Computed values

r2SCANh, of the electrons alone, at long wavelengths run on W4Zn4Na2SiO16F6 in No. 2 finished: optical refractive index = 1.883, n_max − n_min = 0.276
HSEsol, of the electrons alone, at long wavelengths run on Bi3NaS5 in No. 2 finished: optical refractive index = 3.085, n_max − n_min = 0.442
HSE06, on the structure from r2SCAN+U, of the electrons alone, at long wavelengths run on Ti4Cu5Na10GeO20 in No. 12 finished: optical refractive index = 1.986, n_max − n_min = 0.426
r2SCAN+U, of the electrons alone, at long wavelengths run on WRh2O6 in No. 136 finished: optical refractive index = 3.231, n_max − n_min = 0.196
PBEsol+U, of the electrons alone, at long wavelengths run on Mn5Ti3GeO18 in Cm finished: optical refractive index = 2.779, n_max − n_min = 0.584
r2SCANh, of the electrons alone, at long wavelengths run on Ti3Bi2O9 in No. 11 finished: optical refractive index = 2.488, n_max − n_min = 0.072
HSE06, on the structure from r2SCAN+U, of the electrons alone, at long wavelengths run on Gd2CuTiO6 in P21/c finished: optical refractive index = 2.201, n_max − n_min = 0.061
HSE06, on the structure from r2SCAN, of the electrons alone, at long wavelengths run on CuMo2O7 in C2 finished: optical refractive index = 2.190, n_max − n_min = 0.252
PBE0, of the electrons alone, at long wavelengths run on Ti3ZrCa4Si4O20 in No. 2 finished: optical refractive index = 1.904, n_max − n_min = 0.149
HSE06, of the electrons alone, at long wavelengths run on Tl2Mg2S3O12 langbeinite finished: optical refractive index = 1.670, n_max − n_min = 0.000
HSE06, of the electrons alone, at long wavelengths run on SnLu7Li4K3O16 in No. 160 finished: optical refractive index = 1.785, n_max − n_min = 0.190
HSE06, on the structure from r2SCAN+U, of the electrons alone, at long wavelengths run on V3Nb6O11 in No. 164 finished: optical refractive index = 2.885, n_max − n_min = 0.009
HSE06, on the structure from r2SCAN+U, of the electrons alone, at long wavelengths run on Ti7O13 in P-1 finished: optical refractive index = 2.541, n_max − n_min = 0.508
PBE0, of the electrons alone, at long wavelengths run on Ti3Zn2O8 in No. 2 finished: optical refractive index = 2.165, n_max − n_min = 0.312
HSE06, on the structure from r2SCAN, of the electrons alone, at long wavelengths run on Ti2AgGdO6 in No. 36 finished: optical refractive index = 2.293, n_max − n_min = 0.117
r2SCANh, of the electrons alone, at long wavelengths run on α-W2HfO8 finished: optical refractive index = 1.784, n_max − n_min = 0.000
HSE06, on the structure from r2SCAN+U, of the electrons alone, at long wavelengths run on LiCrTe2O6 in No. 143 finished: optical refractive index = 1.990, n_max − n_min = 0.202
r2SCAN, of the electrons alone, at long wavelengths run on HfPbO3 in No. 161 finished: optical refractive index = 2.329, n_max − n_min = 0.037
r2SCAN, of the electrons alone, at long wavelengths run on RbPbF3 in R3c finished: optical refractive index = 1.625, n_max − n_min = 0.001
HSE06, on the structure from r2SCAN+U, of the electrons alone, at long wavelengths run on delafossite CuFeO2 in R-3m finished: optical refractive index = 2.496, n_max − n_min = 0.205
HSE06, of the electrons alone, at long wavelengths run on BaB2O4 in No. 161 finished: optical refractive index = 1.607, n_max − n_min = 0.117; vs observed: refractive index 1.66 (β, single crystal), size of the birefringence 0.12 (β, single crystal, at 532 nm)
PBE0, of the electrons alone, at long wavelengths run on W3Er2O12 in No. 230 finished: optical refractive index = 1.637, n_max − n_min = 0.000
r2SCAN0, of the electrons alone, at long wavelengths run on HfRb2O3 in No. 4 finished: optical refractive index = 1.607, n_max − n_min = 0.012
r2SCAN, of the electrons alone, at long wavelengths run on MoSb2O6 in No. 41 finished: optical refractive index = 2.371, n_max − n_min = 0.188